Computed values

HSE06+D3 run on trigonal SiBiTe3 (P-31m, trigonal), atomically thin sheet, 1 layer thick finished: ionization potential = 5.71 eV